First-principles data

When the initial uptake of tricarbonyl(trimethylenemethane)ruthenium after the inhibitor butylphosphonic acid (100 Pa; a layer with a one-molecule gap in each cell wherever it stays) on bare ruthenium (0001) substrate compared with AlN(0001) whose uppermost Al sites are 75% NH$_2$-capped and 25% NH$_3$-capped (10 Pa precursor partial pressure) is calculated with transition-state theory on rev-vdW-DF2//r²SCAN+rVV10 (no better than guessing on published processes) (remark: this method missed its lab check on sticking probabilities; first steps on ideal surfaces, not a film's selectivity; this approach missed its lab check on selectivity; uptake on AlN may be too low; uptake on Ru(0001) is rough), the log10 of the uptake rate ratio of Ru(0001) to AlN at 150 °C is -8.3 and the log10 of the uptake rate ratio of Ru(0001) to AlN at 250 °C is -7.0.